Computed values

trigonal LuSnSbO6 (P312) by r2SCAN meta-GGA -> energy separation ΔE to the next valence band 0.00 eV
trigonal RbTlW2O8 (rubidium thallium tungsten oxide) (P-3m1) by r2SCAN meta-GGA -> energy separation ΔE to the next valence band 0.00 eV
monoclinic CsTlV2O6 (cesium thallium vanadium oxide) (C2/c) by r2SCAN meta-GGA -> energy separation ΔE to the next valence band 0.00 eV
orthorhombic CsGaH4 (cesium gallium hydride) (Pnma) by r2SCAN meta-GGA -> energy separation ΔE to the next valence band 0.00 eV
KTlH2Cl4 (I422) by r2SCAN meta-GGA -> energy separation ΔE to the next valence band 0.96 eV
NaSi2BO6 (C2/c) by r2SCAN meta-GGA -> energy separation ΔE to the next valence band 0.14 eV
orthorhombic (NH4)2PO3F (Pna21) by r2SCAN+rVV10 -> energy separation ΔE to the next valence band 0.00 eV
monoclinic C15H12BrClN2O3 (Cc) by r2SCAN+rVV10 -> energy separation ΔE to the next valence band 0.00 eV
monoclinic YBiTe3 (yttrium bismuth telluride) (P21/m) by r2SCAN+rVV10 -> energy separation ΔE to the next valence band 0.00 eV
orthorhombic SrLaON (Pmma) by r2SCAN meta-GGA -> energy separation ΔE to the next valence band 0.21 eV
tetragonal Ca4GeP4 (P42/nmc) by r2SCAN meta-GGA -> energy separation ΔE to the next valence band 0.00 eV
orthorhombic CsCuO2 (cesium copper oxide) (Cmcm) by r2SCAN meta-GGA -> energy separation ΔE to the next valence band 0.00 eV
cubic In4SnS4 (indium tin sulfide) (Pa-3) by r2SCAN+rVV10 -> energy separation ΔE to the next valence band 0.00 eV
Sm(OH)2Cl (Pnma) by r2SCAN meta-GGA -> energy separation ΔE to the next valence band 0.00 eV
rhombohedral Cs3Ho2Br9 (cesium holmium bromide) (R-3c) by r2SCAN+rVV10 -> energy separation ΔE to the next valence band 0.06 eV
trigonal CeCu2P2 (cerium copper phosphide) (P-3m1) by r2SCAN meta-GGA -> energy separation ΔE to the next valence band 0.00 eV
BaCaBr4 (P2/c) by r2SCAN+rVV10 -> energy separation ΔE to the next valence band 0.00 eV
triclinic C9H17CoN6 (P-1) by r2SCAN+rVV10 -> energy separation ΔE to the next valence band 0.00 eV
monoclinic Ca3Ce2ThN6 (calcium cerium thorium nitride) (C2/m) by r2SCAN meta-GGA -> energy separation ΔE to the next valence band 0.00 eV
monoclinic Cs3LiF4 (cesium lithium fluoride) (C2/m) by r2SCAN meta-GGA -> energy separation ΔE to the next valence band 0.00 eV
monoclinic Na2Tl2OsO6 (sodium thallium osmium oxide) (C2/m) by r2SCAN meta-GGA -> energy separation ΔE to the next valence band 1.30 eV
monoclinic Ga2Te3 (gallium telluride) (Cc) by r2SCAN+rVV10 -> energy separation ΔE to the next valence band 0.15 eV
tetragonal MgZnS2 (magnesium zinc sulfide) (P-4m2) by r2SCAN meta-GGA -> energy separation ΔE to the next valence band 0.00 eV
cubic Hf3Pt3Sb4 (hafnium platinum antimonide) (I-43d) by r2SCAN meta-GGA -> energy separation ΔE to the next valence band 0.00 eV
K2CaHgBr6 (R3) by r2SCAN+rVV10 -> energy separation ΔE to the next valence band 0.07 eV
Tl3Mg2SnCl9 (P-3m1) by r2SCAN+rVV10 -> energy separation ΔE to the next valence band 1.22 eV
Cs2CaMgAs2 (Ibam) by r2SCAN+rVV10 -> energy separation ΔE to the next valence band 0.07 eV
Sr2AgAs (Fm-3m) by r2SCAN+rVV10 -> energy separation ΔE to the next valence band 1.76 eV
orthorhombic RbCuCdSe2 (rubidium copper cadmium selenide) (Cmme) by r2SCAN+rVV10 -> energy separation ΔE to the next valence band 0.16 eV
monoclinic Sr3S2Cl2 (C2/m) by r2SCAN+rVV10 -> energy separation ΔE to the next valence band 0.00 eV
monoclinic AgMgGaTe3 (silver magnesium gallium telluride) (Cm) by r2SCAN+rVV10 -> energy separation ΔE to the next valence band 0.44 eV
NaLaW2O8 (I-4) by r2SCAN meta-GGA -> energy separation ΔE to the next valence band 0.00 eV